Crystal	Case	Functional	Result
gaseous ZnEt(OSiH3)	name: ethyl(siloxo)zinc	ωB97X-D3(BJ)	Hirshfeld charge of the zinc atom 0.58 e; Hirshfeld charge on the ethyl group -0.17 e; Hirshfeld charge on the siloxo ligand -0.41 e
gaseous ZnMe2(NMe3)	name: dimethyl(trimethylamine)zinc	ωB97X-D3(BJ)	Hirshfeld charge of the zinc atom 0.41 e; charge per CH3 ligand (Hirshfeld) -0.29 e; Hirshfeld charge on the trimethylamine ligand 0.17 e
gaseous Zn(OSiMe3)⁺	singlet, rearranged, cation of: (trimethylsiloxo)zinc	ωB97X-D3(BJ)	Hirshfeld charge of the zinc atom 0.65 e
gaseous ZnMeBr⁺	doublet, cation of: bromo(methyl)zinc	ωB97X-D3(BJ)	Hirshfeld charge of the zinc atom 0.71 e; methyl ligand charge (Hirshfeld) 0.35 e; Hirshfeld charge of the bromine atom -0.06 e; net Hirshfeld spin population at the Zn site 0.17; methyl Hirshfeld spin population 0.71; net Hirshfeld spin population at the Br site 0.11
gaseous ZnEt2(AsH3)	name: (arsine)diethylzinc	ωB97X-D3(BJ)	Hirshfeld charge of the zinc atom 0.41 e; q$_{Hirshfeld}$ per Et ligand -0.27 e; Hirshfeld charge on the arsine ligand 0.12 e
gaseous Zn(iBu)⁻	singlet, anion of: isobutylzinc	ωB97X-D3(BJ)	Hirshfeld charge of the zinc atom -0.44 e; Hirshfeld charge on the isobutyl ligand -0.56 e
gaseous ZnCl(dmp)⁺	doublet, cation of: chloro(3-dimethylaminopropyl)zinc	ωB97X-D3(BJ)	Hirshfeld charge of the zinc atom 0.56 e; Hirshfeld charge of the chlorine atom -0.23 e; Hirshfeld charge on the 3-dimethylaminopropyl ligand 0.67 e; net Hirshfeld spin population at the Zn site 0.12; net Hirshfeld spin population at the Cl site 0.05; Hirshfeld spin population on the 3-dimethylaminopropyl ligand 0.83